[PBEsol] CuPN₂ (I-42d, #122), temperature: 300: PBEsol κ_lat enhancement from full isotopic enrichment of all elements at T = 300 K = 0.4 %